{"formula": "amorphous InGaZnO4 of low density (4.75 g/cm³)", "case": "O atom (of a hydroxyl; neighbours Ga at 1.93 Å (which has 4 O), Zn at 2.18 Å (4 O); H at 0.975 Å; 0.98 Å from the defect) at interstitial H (charge +1; as a hydroxyl; nearest metals Ga at 2.4 Å, Zn at 2.5 Å, Zn at 2.7 Å, Zn at 2.7 Å and Zn at 3.2 Å)", "xc": "HSE06 ΔSCF on r2SCAN geometries", "remark": "a learned potential made the glass; without the cell's charged background, about 0.2 eV higher per unit of positive charge", "O 1s binding energy relative to the average for oxygen in the defect-free film [eV]": 1.72}
{"formula": "amorphous SiO₂ with an orthorhombic Hf₀.₅Zr₀.₅O₂(100) overlayer", "case": "O atom (bonded to 2 Hf at 2.11 to 2.27 Å and 2 Zr at 2.15 to 2.22 Å; 2.5 Å from the defect's centre; 5.0 Å into the orthorhombic Hf0.5Zr0.5O2 from the interface) at an O vacancy (charge 0; 5.7 Å into the orthorhombic Hf0.5Zr0.5O2 from the interface) in a stack", "xc": "r2SCAN ΔSCF on HSE06 geometries", "remark": "atoms' shifts narrowly missed their lab check; one small model of the interface; the alloy is an ordered stand-in", "O 1s chemical shift relative to the same atom in the absence of the defect [eV]": 0.05}